Calculated properties

* RhIrO<sub>4</sub> (Pmn2<sub>1</sub>): GGA-PBEsol longest Rh–neighbour distance in the first coordination sphere 1.984 Å
* RhPtO<sub>4</sub> (Cmmm): GGA-PBEsol longest Rh–neighbour distance in the first coordination sphere 1.974 Å